DFT results

Task: estimate the optB86b-vdW on r2SCAN geometries result for Nb impurity in cubic Mo (Im3̄m) (remark: the same calculation in r2SCAN missed its lab check on differences between solutes).
Answer: equilibrium activation energy of diffusion by vacancies, from its most stable site 4.12 eV

Task: estimate the r2SCAN+rVV10 result for CoCp(CO)2 adsorbed on bare C54-TiSi2(001) (adsorbed as the whole molecule, 0.64 per square nanometre) (remark: the thin slab distorts; the surface is metastable, as it has a lower form; at best metastable, as a reacted form is lower in r2SCAN+rVV10; a bond of the surface opens).
Answer: net Bader charge on the adsorbate -3.11 e and work function change on adsorption -0.14 eV

Q: What does r2SCAN-D4//ωB97X-D3(BJ) give for gaseous MeCH=NH (name: ethanimine)?
A: The adiabatic ionization energy is 9.15 eV.

Task: estimate the PBE0-D3(BJ) result for gaseous SnCl3(NSi2H6) (NSi2H6: disilylamido).
Answer: dipole moment 1.63 D, HOMO energy -8.21 eV, calculated HOMO-LUMO gap 5.56 eV, zero-point energy 158.2 kJ/mol, standard entropy at 298 K 479 J/(mol K) and harmonic wavenumber of the strongest infrared band 929 cm-1

Task: estimate the ωB97M-V/SMD//B3LYP-D4 result for peracetic acid-mediated oxidation of the Ge–H bond of Ge(SiH₃)₂(OH)-H (a molecular model of SiGe) in water (extra explicit H2O: 3, etchant: 1 mol/L, mechanism: one-step oxidation) (remark: this method missed its lab check; B3LYP-D4 and ωB97M-V disagree, so the saddle may be misplaced; probably too high, as this functional overestimates saddles with a long O-O bond; ωB97M-V's barriers for Ge and SiGe are far above those from measured etch rates).
Answer: gas-phase electronic part of the Gibbs energy barrier at 25 °C 81.3 kJ/mol, continuum solvation part of the Gibbs energy barrier at 25 °C -2.6 kJ/mol, zero-point part of the Gibbs energy barrier at 25 °C -2.8 kJ/mol, thermal enthalpy part of the Gibbs energy barrier at 25 °C 1.5 kJ/mol and entropic (-TΔS) part of the Gibbs energy barrier at 25 °C 49.2 kJ/mol

Task: estimate the scalar-relativistic CCSD(T) result for a neutral C atom interacting with a neutral Br atom in vacuum (lowest state found, referenced to the free atoms) (remark: not checked against measurements).
Answer: interaction energy (0.9 Å apart) 63.60 eV, interaction energy (1 Å apart) 37.35 eV, interaction energy (1.1 Å apart) 20.76 eV, interaction energy (1.2 Å apart) 10.50 eV, interaction energy (1.3 Å apart) 4.259 eV and interaction energy (1.4 Å apart) 0.558 eV

Q: What does r2SCAN give for cubic Nb (Im3̄m) (sheared along [100] on (001), cell otherwise free to relax) (remark: the structure may change to another form before the highest stress)?
A: The distance between the Nb-Nb neighbours that the load stretches most (at 17.5% shear strain) is 3.043 Å, the distance between the Nb-Nb neighbours that the load stretches most (at 21% shear strain) is 3.083 Å, the distance between the Nb-Nb neighbours that the load stretches most (at 24.5% shear strain) is 3.123 Å, the distance between the Nb-Nb neighbours that the load stretches most (at 28% shear strain) is 3.164 Å and the distance between the Nb-Nb neighbours that the load stretches most (at 29.8% shear strain) is 3.185 Å.

Q: What does B2GP-PLYP-D3(BJ)//ωB97X-D3(BJ) give for the gas-phase dissociative electron attachment e⁻ + HCOOMe → CH3OCO⁻ + H (parent molecule: methyl formate) (remark: not checked against measurements)?
A: The thermochemical threshold energy at 0 K is 2.91 eV.

Task: estimate the scalar-relativistic CCSD(T) result for a neutral Li atom interacting with a neutral Ca atom in vacuum (lowest-lying state found, classical elastic scattering, repulsive part of the interaction, vs. relative kinetic energy) (remark: not checked against measurements).
Answer: momentum-transfer cross section (at 100 eV) 1.74 Å², momentum-transfer cross section (at 300 eV) 0.767 Å², momentum-transfer cross section (at 1000 eV) 0.289 Å² and momentum-transfer cross section (at 3000 eV) 0.0962 Å²

Task: estimate the r2SCAN with semicore states result for an O atom (bonded to 1 In, 1 Ga and 1 Zn at 1.84 to 2.13 Å) (the higher in coupling of 2 such) in amorphous InGaZnO4 (defect-free, quenched sample 5) (remark: such values missed their lab check; a learned potential made the glass).
Answer: quadrupole coupling C_Q of ¹⁷O 3.94 MHz

Q: What does r2SCAN+SOC give for triclinic B3 C4 Lu4 (P1̄) (r2SCAN-optimized geometry with lattice parameters a < b < c)?
A: The mean Fermi velocity is 6.28 ×10⁵ m/s.

Task: estimate the r2SCAN+rVV10 result for InMe3 adsorbed on amorphous HfO2 with 6.7 OH per nm² (adsorbed as the whole molecule, 0.84 per square nanometre) (remark: one small patch, and a learned potential made the glass).
Answer: shortest bond from adsorbate In to surface O 2.35 Å and largest change in In-C bond length on adsorption 0.050 Å

Task: estimate the r2SCAN+rVV10 result for P21/c ZrO₂ with 6.25% of the cations replaced by Pr, charge-balanced by O vacancies at 1.56% site concentration (unstressed, disorder represented by a single Zr₃₀Pr₂O₆₃ quasirandom cell).
Answer: monoclinic angle 98.7 degrees and volume per cation site 35.51 Å³

Task: estimate the PBEsol result for random vacancies on the Si sublattice of cubic Ru1 Si1 (Pm3̄m) (defect-to-lattice-site ratio 6.1:100, corresponding to 12% of the silicon positions).
Answer: density 8.67 g/cm³ and volume change from the perfect crystal with as many sites (uncertain by 0.5 points or more) -2.7 %

Task: estimate the PBE0-D3(BJ)//ωB97X-D3(BJ) result for the gas-phase dissociative electron attachment e⁻ + In(iPr)3 → In(iPr)2 + iPr⁻ (remark: not checked against measurements).
Answer: thermochemical threshold energy at 0 K 2.45 eV

Q: What does PBEsol give for the S_Sc substitutional defect at the Al₃Sc(111)/Ru(0001) coincidence-lattice interface (one impurity atom per 0.87 nm², near-coincidence match of 3:13 surface cells, in-plane rotation 16.1°, misfit accommodated by straining the ruthenium 2.7% and 2.7%) (remark: not checked against measurements; an idealized interface, with no sites tried inside the Ru)?
A: The segregation energy from a substitutional site in bulk Al3Sc (negative if bound) (most stable site) is -1.45 eV.

Task: estimate the r2SCAN ΔSCF result for a Ga atom (neighbours O at 1.89, 1.90, 1.95, 1.95 and 2.04 Å; nearest metal In at 3.26 Å) in amorphous indium gallium zinc oxide with an atomic ratio of In:Ga:Zn = 10:1:1 (quenched structure 3, no defects) (remark: not checked against measurements; a learned potential made the glass).
Answer: core-level Ga 2p binding-energy shift (relative to its element's mean in the defect-free film) 0.02 eV

Task: estimate the PBEsol on r2SCAN+rVV10 geometries result for a (001)-oriented TiO₂/SiO₂ superlattice in the rutile structure (2/1 cation-plane sequence, zero-stress P21/c structure, ideal rutile axis convention, a ≤ b) (remark: this method missed its lab check).
Answer: optical permittivity along a 6.11, optical permittivity along b 6.13 and optical permittivity along c 7.19

Task: estimate the optB88-vdW//rev-vdW-DF2 result for RhAl(110), Al/Rh-terminated: C₂H₄* → 2 CH₂* (remark: not checked against measurements).
Answer: reaction energy (each species adsorbed separately) 1.39 eV

Q: What does ωB97M-V//ωB97X-D3(BJ) give for the gas-phase dissociation TiCpH⁺ → TiCp⁺ + H (remark: not checked against measurements)?
A: The dissociation energy at 0 K is 2.05 eV.

Task: estimate the LC-ωPBE-D3(BJ)/SMD//B3LYP-D4 result for the aqueous cleavage of the Ge-H bond of GeH(SiH3)(OH)-H (a cluster model of SiGe) by OH⁻ (3 further explicit waters, etchant at 1 mol/L, associative path) (remark: this method missed its lab check; rough, as its top isn't a saddle; ωB97M-V's barriers for Ge and SiGe are far above those from measured etch rates).
Answer: Gibbs energy barrier at 25 °C (largest rise from the reactants or any minimum reached first) 108.8 kJ/mol and log10 of the Eyring rate per bond in s⁻¹ (25 °C, 1 mol/L of etchant) -6.3

Task: estimate the PBEsol (partly with r2SCAN force constants) + T-matrix and Boltzmann transport result for the Pb_Ge defect in zinc blende GeSi (F4̄3m) (ordered cell, neutral defect density 1e20 cm⁻³) (remark: the same calculation in r2SCAN missed its lab check; the real, disordered material conducts heat much less well).
Answer: mean phonon-defect scattering rate (0.5 THz) 0.050 ns⁻¹, mean phonon-defect scattering rate (1 THz) 1.5 ns⁻¹, mean phonon-defect scattering rate (1.5 THz) 65 ns⁻¹, mean phonon-defect scattering rate (2 THz) 83 ns⁻¹, mean phonon-defect scattering rate (3 THz) 45 ns⁻¹ and mean phonon-defect scattering rate (4 THz) 50 ns⁻¹

Q: What does r2SCAN give for cubic Mg1 O1 (Fm3̄m) ([110] tensile deformation with full transverse and shear relaxation)?
A: The volume change (at 15% tensile strain) is 10.9 %.

Q: What does HSE06 on r2SCAN+rVV10 geometries give for P21/c Hf₀.₅Zr₀.₅O₂ with 6.25% of the cations replaced by Gd, charge-balanced by O vacancies at 1.56% site concentration (Hf₁₅Zr₁₅Gd₂O₆₃ SQS supercell, one configuration, matched to the polar phase's (001) plane at -1% biaxial strain, own lowest-energy orientation) (remark: not checked against measurements; 4f levels left out)?
A: The calculated band gap (counting any defect levels) is 5.36 eV.